Simulation summary

Dy3SbO3 [C2/m] by r2SCAN (remark: 4f levels left out) -> calculated band gap 0.7 eV